Within HISS, the (001) surface of ScPdP (Pnma) (7.4 Å film) (remark: doubtful: it includes the strain energy of another functional's geometry) is found to have a surface energy of 1.9 J/m².
The (11-20) surface of Hf4InC2As (P-6m2) (8.3 Å film) was studied in HSE06, where its computed band gap equals 0.0 eV.
Cr23C6-type Co23B6 was studied in r²SCAN+rVV10, where its density of states within about 0.4 eV of the Fermi level equals 0.908 states/eV per atom, its spin polarisation near the Fermi level equals -61.75 % and its largest spin moment on one atom equals 2.230 μB.
Ca5ZnIn4(110) (P4/mmm) (t_film = 5.3 Å) was studied in PBEsol, where its computed band gap equals 0.0 eV.
Within MACE-MPA-0 (machine-learned potential), MgCrO3 (R-3) is found to have a volume of 10 Å³ per atom.
Within MACE-MPA-0 (machine-learned potential), Y4SiAs2Se (I-4m2) is found to have a bulk modulus of 71 GPa.
Within HSE06, Fe4As3PSe4 (P1) is found to have a computed band gap of 1.2 eV.
The (100) surface of CdHg2Te3 (I-4m2) (9.2 Å film) was studied in r2SCAN, where its surface energy equals 0.2 J/m².
A barium substitutional on potassium (Ba_{K}) in ordered Rb0.5K0.5MgH3 (P4/mmm) (1 out of 4) was studied in rev-vdW-DF2 (remark: doubtful: it includes the strain energy of another functional's geometry), where its substitution energy equals 0.0 eV.
Within PBEsol, a selenium substitutional on sulfur (Se_{S}) in ordered YTe0.5S0.5 (P6_3/mmc) (1 out of 8) is found to have a density of states within about 0.4 eV of the Fermi level of 0.319 states/eV per atom.
Within r2SCAN, BaSr3Cu4O6 (P1) is found to have a formation energy of -1.9 eV per atom.
Within r²SCAN+D3(BJ), KScO2(11-20) (P6_3/mmc) (t_film = 6.4 Å) is found to have a computed smallest direct gap of 3.203 eV.